Crystal  System  Theory  Remark  Result
cyclo[C(CHO)CHCHCHCH](ads) + O(ads) → cyclo[C(CO)CHCHCHCH](ads) + OH(ads) on Ir(100)  -  optB88-vdW//rev-vdW-DF2  not checked against measurements  reaction energy (each species adsorbed separately) -0.20 eV
the reaction ZrHCl3* → ZrCl3* + H* on Al-terminated D023-ZrAl3(110)  -  optB88-vdW//rev-vdW-DF2  this method puts whole depositions too far uphill  reaction energy (each species adsorbed separately) 0.55 eV
CH$_3$ ligand loss (Al(Me-amd)(CH$_3$)* → Al(Me-amd)* + CH$_3$*) on RuAl(110) with mixed Al/Ru termination  Me-amd: N,N'-dimethylacetamidinate  rev-vdW-DF2  this method puts whole depositions too far uphill  reaction energy (each species adsorbed separately) 0.00 eV
(2×1) Si$_{0.5}$Ge$_{0.5}$(100) with one hydrogen atom chemisorbed on each atom of the surface dimers  etch step (*Ge)(*Si)SiH2 → the surface without it + SiH2(g) (SiH2 leaving; once the site has reacted with 1 H2), at the Si that starts bonded to H at 1.49, H at 1.49, Si at 2.35 and Ge at 2.39 Å, whose 2.39 Å bond breaks, whose 2.35 Å bond breaks, 1.22 nm² cell  rev-vdW-DF2//r2SCAN+rVV10  r2SCAN+rVV10 missed its lab check on desorption; one random arrangement of the alloy  reaction energy (to the separated products) 4.24 eV
surface reaction CHCHCHCHCH* + O* ⟶ CHCHCHCHC* + OH* on the Pt(111) slab  -  r2SCAN+rVV10//rev-vdW-DF2  not checked against measurements  reaction energy (each species adsorbed separately) -0.11 eV
step in which adsorbed AlCl2 and adsorbed NiCl2 react to give adsorbed AlCl3 and adsorbed NiCl on Al-terminated Ni2Al3(10-11)  -  optB88-vdW//rev-vdW-DF2  this method puts whole depositions too far uphill  reaction energy (each species adsorbed separately) -0.36 eV
BH$_3$* → BH$_2$* + H* on acac-precovered Ru(10-15) (1.8 acac/nm²)  1.69 nm² cell, acac: acetylacetonate  optB88-vdW//rev-vdW-DF2  not checked against measurements  reaction energy (each species adsorbed separately) -0.51 eV
reaction Rh(Cp)* → Rh* + (Cp)* on Rh(100)  -  RPBE//rev-vdW-DF2  this method puts whole depositions too far uphill  reaction energy (each species adsorbed separately) 0.15 eV
α-cristobalite SiO2(101) with 4.9 single silanols per nm²  reaction O-Si(SiCl3)Cl2* + H2O → O-SiCl2(OH)* + SiHCl3 (co-reactant's ligand exchange; following O-H* + Si2Cl6 → O-Si(SiCl3)Cl2* + HCl; the grafted Si is bonded to one O of the surface; SiCl3 = trichlorosilyl), 1.63 nm² cell  rev-vdW-DF2//r2SCAN+rVV10  not checked against measurements; other bonds change too  reaction energy (from the separated reactants to the separated products) -0.72 eV; reaction energy (from the separated reactants to the adsorbed products, before desorption) -1.19 eV; desorption energy of the gaseous product 0.47 eV
reaction Me-amd* → CH3CNCH3* + CH3N* on Co/Si-terminated CoSi2(110)  Me-amd: N,N'-dimethylacetamidinate  optB88-vdW//rev-vdW-DF2  not checked against measurements  reaction energy (each species adsorbed separately) -0.73 eV
hydrogen-covered silicon (001)-2×1 surface containing nonrebonded SB steps  reaction H(g) + H* → H2(g) (abstraction by a radical) at a surface Si atom at a step's edge, A = 4.73 nm² per surface cell  rev-vdW-DF2//r2SCAN+rVV10  not checked against measurements  reaction energy (from the separated reactants to the separated products) -1.30 eV
loss of one H from AlH$_3$(N(CH$_3$)$_3$)* to form AlH$_2$(N(CH$_3$)$_3$)* and H* on Al-terminated NiAl(100)  -  r2SCAN+rVV10//rev-vdW-DF2  this method puts whole depositions too far uphill  reaction energy (each species adsorbed separately) 0.14 eV
amorphous Si$_{40}$O$_{70}$ cell representing SiOₓ at x = 1.75  reaction Si-O + H2 → Si-H + H-O of one molecule with one Si-O bond, average of 3 typical bonds  rev-vdW-DF2 on r2SCAN+rVV10 geometries  the same calculation in r2SCAN+rVV10 missed its lab check on reaction energies; the glass is a bond-switching model  reaction energy (from the free gas and the empty glass, negative if favourable) 1.67 eV